{"formula": "CH₃OH on Cp-precovered Ru(0001) (1.9 Cp/nm²)", "case": "slab area 1.59 × 10⁻¹⁴ cm² per cell", "xc": "rev-vdW-DF2", "d(O_ads–Ru_surf), shortest [angstrom]": 2.30, "C–H bond length in the adsorbate [angstrom]": 1.10, "C–O bond length in the adsorbate [angstrom]": 1.44, "O–H bond length in the adsorbate [angstrom]": 0.98}